DFT results

crystal & theory & interface energy [J/m²] \\
\hline
NbSi2 on AlN(10-10) & r²SCAN & 2.70 \\